With r²SCAN+rVV10//rev-vdW-DF2, we obtain for CoCp(CO)2 adsorbed on Si-terminated CoSi2(111) precovered with 6.1 Co per nm² (cell cross-section 1.49 nm^2) (remark: the same calculation in rev-vdW-DF2 missed its lab check on clean surfaces; may include the slab's own magnetism; an adsorbed state may be short-lived; it may split as it lands) an E_ads (negative if bound) of -2.96 eV and an adsorption energy difference from the bare surface (positive if weaker) of -1.33 eV.
Calculations on layered hexagonal Al₀.₇₅Sc₀.₂₅N kept flat, O substituting on 6.25% of the anion sites, with vacancies on 2.08% of the cation sites compensating (epitaxially strained to the (0001) plane of the wurtzite phase at -2% biaxial strain, single Al₃₅Sc₁₂N₄₅O₃ SQS) with DFT (LDA) (remark: the same calculation in HSE06 missed its lab check) yield a computed band gap (counting any defect levels) of 1.77 eV.